{"formula": "ZrW2Cr2MoN6", "sg": "P312", "xc": "MS-PBEl", "remark": "doubtful: the cell and its end members may not have kept one structure", "ΔE_mix vs. P312 ZrW2Mo3N6 and P312 ZrW2Cr3N6 [meV atom⁻¹]": 49.92}